Calculated properties

1. Hf1 N1 Zr1 (100) [Pmn21, no. 31], 6.6 Å slab: SevenNet-l3i5 (machine-learned potential) surface energy 1.30 J/m²
2. Ge1 Ni1 Pd1 Si1 (110) [Pmm2, no. 25], 4.6 Å slab: MACE-MPA-0 (machine-learned potential) surface energy 0.70 J/m²
3. orthorhombic InS (010) [Pnnm, no. 58], 16.0 Å slab: WC (remark: doubtful: it includes the strain energy of another functional's geometry) surface energy 0.78 J/m²
4. CoRu [P4/mmm], (110) surface, 7.2 Å film: MACE-MPA-0 (machine-learned potential) surface energy 2.45 J/m²
5. TiWO5 [Pmn21], (100) surface, 7.6 Å film: revPBE (remark: doubtful: it includes the strain energy of another functional's geometry) surface energy 0.38 J/m²
6. LaCuAl3 [I4mm], (100) surface, 8.5 Å film: r²SCAN (remark: doubtful: it includes the strain energy of another functional's geometry) surface energy 1.38 J/m²
7. Cu2 Nb1 Ti1 (100) [P2/m, no. 10], 9.6 Å slab: r²SCAN (remark: doubtful: it includes the strain energy of another functional's geometry) surface energy 2.24 J/m²
8. Ni5 Pt1 (110) [Pmmm, no. 47], 8.4 Å slab: EAM (force field) surface energy 2.06 J/m²